Simulation summary

Q: What does r²SCAN give for Pt substituting for Cu (site 2 of 2) in SrCu (P63/mmc) (1 in 16)?
A: The density of electronic states g(E) within roughly 0.4 eV on either side of the Fermi level is 0.547 states/eV per atom.